First-principles data

* Sn2SeS3 in C2: HSE06@PBE computed energy band gap 2.6 eV
* ferroelectric lithium metaniobate: HSE06@PBE computed energy band gap 5.5 eV [expt.: band gap 4.0 eV (approximate)]
* Nb2Ta2S3Te3Se2 in P3m1: rVV10 density of states within about 0.4 eV of the Fermi energy 0.767 states/eV per atom
* WS2, sheet, two layers, turned 180°, S over S: r2SCAN+rVV10 E_vac − E_CBM 3.9 eV
* CdHgSTe in R3m: PET-MAD-S 1.6 (machine-learned potential) average volume per atom 30 Å³/atom
* HCdOBr in P6_3mc: r2SCAN (remark: doubtful: it includes the strain energy of another functional's geometry) E_form -1.2 eV per atom
* PdPtGeSi in Pm, 1 + 1 superlattice: PBE average distance from Pd to its 6 nearest neighbors 2.573 angstrom, average distance from Pt to its 6 nearest neighbors 2.570 angstrom
* indium sesquitelluride, ultrathin sheet: rVV10 (remark: doubtful: it includes the strain energy of another functional's geometry) E_form -0.1 eV per atom